Simulation summary

Crystal	Space group	Method	Remark	Result
PdBaSb<sub>2</sub>	Cmcm	optB88-vdW	doubtful	density of states within about 0.2 eV of the Fermi level 0.305 states/eV per atom
Hf2PtS2Se4	P3m1	rVV10	-	formation energy -1.05 eV/atom